DFT results

According to r2SCAN+rVV10, CsNaHgF6 (P3m1) has a calculated band gap of 0.0 eV.